First-principles data

formula, case, method, remark, result
"Ru (0001), bare", "reaction Hf(NMe2)4 → C8H23HfN4* + H* (by C-H scission; Hf(NMe2)4 = tetrakis(dimethylamido)hafnium) at a full inhibitor layer of hexanethiol (bound by HexSH → C6H13S* + ½ H2; 5.7 per nm²), less one molecule per cell,, cell footprint 1.57 nm², gas pressure set to 10 Pa", transition-state theory on rev-vdW-DF2//r2SCAN+rVV10, "not checked against measurements; from a constrained structure, not a true saddle; with estimated vibrations", "Arrhenius activation energy at 250 °C, relative to the adsorbed state 4.18 eV; common logarithm of the forward reaction rate coefficient (per second, from the adsorbed state) at 250 °C -31.6; log10 of the reactive sticking coefficient at 250 °C -45.5"
"NH₃ on (1×1)-H/Co(0001), H at fcc sites", "molecular adsorption, coverage 1.19 nm⁻²", vdW-DF2, not checked against measurements, E_ads (negative for stable adsorption) -0.15 eV